Calculated properties

At the r2SCAN with half a core hole level, an O atom (of a hydroxyl; neighbours Ga at 1.88 Å (which has 4 O), Zn at 2.09 Å (5 O), Zn at 2.25 Å (5 O); H at 0.974 Å; 0.97 Å from the defect) at interstitial H (charge +1; as a hydroxyl; nearest metals Ga at 2.4 Å, Zn at 2.5 Å, Zn at 2.7 Å, Zn at 2.8 Å and Ga at 3.0 Å) in a-InGaZnO₄ (1 eV smearing, energy calibration from the experimental ZnO peak position) (remark: not checked against measurements; a learned potential made the glass) shows a peak cross-section of the O K-edge absorption (1st of 2 peaks) of 1.68 Mb and a peak cross-section of the O K-edge absorption (2nd of 2 peaks) of 0.51 Mb.